First-principles data

DFT-r2SCAN run on vacancy-ordered double perovskite Cs₂HfI₆ finished: lowest optical phonon at the zone centre (negative if imaginary) = 15.95 cm⁻¹
SevenNet-0+D3(BJ) (machine-learned potential) run on In2Ga2S3Se (space group Cm) finished: lowest optical phonon at the zone centre (negative if imaginary) = 32.76 cm⁻¹
DFT-PBEsol run on NaAgGa2S4 (space group I-4) finished: lowest optical phonon at the zone centre (negative if imaginary) = 50.45 cm⁻¹, mean electronic relative permittivity = 5.953, long-wavelength refractive index (mean over directions) = 2.440
MACE-MPA-0 (machine-learned potential) run on Zn2HgSTe2 (space group Imm2) finished: lowest optical phonon at the zone centre (negative if imaginary) = 28.24 cm⁻¹